When Sr₂PdPt₅Al₄ (space group #65) is calculated with GGA-PBEsol, the ΔH_f is -1.0 eV per atom.
When MgHg3Se4 (space group C2/m) is calculated with PET-MAD-S 1.6 (machine-learned potential), the ΔH_f is -0.4 eV per atom.
We ran GGA-PBEsol on KInTe (space group #63) and found that its ΔH_f is -0.6 eV per atom.
We ran HSE06 hybrid DFT on Pb₂SnHgTe₄ (space group #10) (remark: doubtful: it includes the strain energy of another functional's geometry) and found that its ΔH_f is -0.3 eV per atom.